Formula; Space group; Case; Theory; Remark; Calculated band gap [eV]
triclinic ZrS2Br2; P-1, No. 2; sheet, N = 4 layers; rev-vdW-DF2; doubtful: the cell may not be fully relaxed; 1.36
tetragonal Ca2RhN2(001); I4/mmm, No. 139; d_slab = 18.4 Å; optB88-vdW; -; 0.00
tetragonal LaRh2Si2N(100); I4/mmm, No. 139; d_slab = 4.0 Å; HSE12s; -; 0.00
cubic NH4At(110); P-43m, No. 215; d_slab = 12.3 Å; HISS; -; 3.56